With B1WC, we obtain for C9Fe3O9Te2 (P-1) (at 1.5 GPa) a computed lowest direct bandgap of 2.820 eV.